Calculated properties

Hf2Te3Se3 in Pm / HSE06+D3(BJ) / mixing enthalpy with respect to P-1 HfTe3 and P-1 HfSe3 16.04 meV/atom